Computed values

1. SiS<sub>2</sub> in Pa-3: HSE12s (remark: doubtful: it includes the strain energy of another functional's geometry) energy difference ΔE with respect to the P6322 phase 314.1 meV atom⁻¹